Simulation summary

NiAs-type aluminum arsenide (P6$_{3}$/mmc) was studied in WC, where its DOS near E$_{F}$ (about ±0.4 eV) equals 0.217 states/eV per atom.
Sr$_{4}$Al$_{5}$Ga (Amm2) was studied in r2SCAN, where its DOS near E$_{F}$ (about ±0.4 eV) equals 0.584 states/eV per atom, its arithmetic mean of the Voigt and Reuss shear moduli equals 25.93 GPa, its Young's modulus (Voigt–Reuss–Hill average) equals 63.06 GPa, its ν (Hill average) equals 0.216, its aggregate compressional wave velocity V$_{P}$ equals 4.829 km s⁻¹ and its polycrystalline transverse sound velocity equals 2.906 km s⁻¹.
Within r2SCAN, a neutral Y vacancy (next to 2 Pd and 6 Rh) in Y6Rh5Pd (Cmmm) (36-atom cell) is found to have a DOS near E$_{F}$ (about ±0.4 eV) of 0.475 states/eV per atom.
A neutral $\mathrm{Al_{Ni}}$ center in Zr$_{2}$NiAu$_{3}$Al$_{2}$ (P3m1) (32-atom host supercell) was studied in r2SCAN-L, where its DOS near E$_{F}$ (about ±0.4 eV) equals 0.468 states/eV per atom.